Q: What does GGA-PBEsol give for NbMo7 (P4/mmm)?
A: The bulk modulus is 267 GPa.